Computed values

hybrid DFT (HSE06) gives SnGeSe2 (Pmc21, no. 26) a calculated direct band gap of 1.48 eV and a calculated Eg^SOC of 1.10 eV.
hybrid DFT (HSE06) gives MgZnP (P-3m1, no. 164) a calculated direct band gap of 0.79 eV.